{"compound": "4H-SiC", "space_group": "P63mc", "system": "O on C's site next to Si on C's site, 4H polytype, charge +1, spin 1/2, on the hexagonal site of C and the quasi-cubic site of C, about Cs symmetry, nucleus: Si with 4 Si at 2.15 to 2.20 Å, part of the defect, 3.12 Å from the atom with the most spin", "method": "PBEsol on HSE06 geometries", "remark": "this charge is never the stable one", "integrated spin magnetization in the atom's Voronoi volume [electrons]": 0.011}
{"compound": "ferroelectric orthorhombic HfO2", "system": "(F_O + Ti_Hf) complex, charge -1, spin 1, on the O site with 3 Hf at a mean 2.10 Å, about C1 symmetry, nucleus: Hf with 7 O at 2.06 to 2.22 Å, 3.37 Å from the atom with the most spin", "method": "HSE06", "remark": "the electron may be partly the host's own", "integrated spin magnetization in the atom's Voronoi volume [electrons]": 0.008, "atomic d spin population ρ_d (PAW sphere) [electrons]": 0.007}
{"compound": "baddeleyite (ZrO2)", "system": "(Si_Zr + Sr_Zr) complex, charge -1, spin 1/2, about C1 symmetry, nucleus: Zr with 7 O at 2.07 to 2.28 Å, 2.17 Å from the atom with the most spin", "method": "r²SCAN on HSE06 geometries", "remark": "this charge is never the stable one", "integrated spin magnetization in the atom's Voronoi volume [electrons]": -0.002}